Formula, Symmetry, System, Method, Remark, Result
CuScOS, R-3m, "substitutional Cl on the O site (ClO), 1 out of 8", r²SCAN, -, substitution energy E_sub 4.54 eV
Ga3Sr2, Cmcm, -, r2SCAN+SOC, -, calculated Eg 0.00 eV
Be3Ba3As2PH3, R3, -, revTPSS, -, E_f -0.77 eV atom⁻¹
GeSb4S7, P21/m, "substitutional Pb on the Ge site (PbGe), 1 out of 4", HSE06, -, calculated max. energy gap near EF 1.548 eV; calculated HOMO-LUMO gap 1.548 eV
C11b AlCr2, -, "substitutional vanadium on the Cr site, 1 out of 18", SCAN+rVV10, -, average DOS within approximately ±0.4 eV of the Fermi level 0.705 states/eV per atom
Bi5SbSe2Te7, Cm, -, r2SCAN+D3(BJ), -, average volume per atom 33.3 Å^3/atom
ScPd7Ge2, I4/mmm, "(100) surface, 8.0 Å film", optPBE-vdW, doubtful: it includes the strain energy of another functional's geometry, surface energy per unit area 1.43 J m-2
RhTaP, Pnma, "substitutional Sb on the P site (SbP), 1 out of 8", PBEsol, -, average DOS within approximately ±0.4 eV of the Fermi level 0.536 states/eV per atom
MoNbTaP3 (010), Cm, 6.5 Å thick layer, PET-OMat-S (machine-learned potential), -, surface energy per unit area 2.24 J m-2
Fe3Si (0001), P63/mmc, 8.1 Å thick layer, v2-sregTM, -, average DOS within approximately ±0.2 eV of the Fermi level 0.688 states/eV per atom; spin polarization near EF -16.57 %; max. atomic spin moment ms 2.216 μB
P-AlTi3C, -, -, LDA, -, average volume per atom 13.9 Å^3/atom
TiZrGe2O8, Cmm2, "substitutional Pd on the Ge site (PdGe) (site 1 of 2), 1 out of 4", PBEsol, -, calculated max. energy gap near EF 0.941 eV; calculated HOMO-LUMO gap 0.941 eV